First-principles data

With DFT (PBEsol), we obtain for the (100) facet of nickel bismuthide (Cmcm) (7.4 Å thick film) a surface energy γ of 0.99 J m⁻².
With r²SCAN+rVV10, we obtain for a bismuth-for-hafnium substitution (BiHf) in SrPbHf₂O₆ (Amm2) (on 1 of 6 sublattice sites) a calculated largest eigenvalue gap in the neighborhood of the Fermi level of 2.063 eV and a calculated energy of the lowest unoccupied state relative to the highest occupied state of 0.157 eV.